Computed values

[r2SCAN] La5Mg2 intermetallic (C2/m) (remark: metallic, and in good metals electrons carry most of the heat): K/μ = 1.58, compressional wave velocity = 3.19 km/s, S-wave velocity VS = 1.87 km/s, Debye velocity = 2.07 km/s, Debye temperature = 189 K, amorphous limit of the lattice thermal conductivity = 0.36 W/(m K)
[r2SCAN] Zr6Os7Al16 (Fm-3m) (remark: metallic, and in good metals electrons carry most of the heat): K/μ = 2.19, compressional wave velocity = 5.77 km/s, S-wave velocity VS = 3.07 km/s, Debye velocity = 3.43 km/s, Debye temperature = 405 K, amorphous limit of the lattice thermal conductivity = 1.0 W/(m K)